Calculated properties

compound, symmetry, functional, result
Sc2SnGeO7, Cm, MACE-MPA-0 (machine-learned potential), Hill shear modulus 43.06 GPa; VRH-averaged elastic modulus E 115.1 GPa; highest phonon frequency at q = 0 for the cell used in the calculation 879.2 cm-1; Poisson's ratio (Voigt–Reuss–Hill average) 0.336; polycrystalline longitudinal elastic wave velocity vl 6.368 km/s; transverse wave speed cT in a polycrystalline solid 3.165 km/s
CoPb2, I4/mcm, SevenNet-0 (machine-learned potential), Hill shear modulus 19.33 GPa; VRH-averaged elastic modulus E 53.13 GPa; c11 96.54 GPa; c12 56.38 GPa; c13 55.97 GPa; c33 104.6 GPa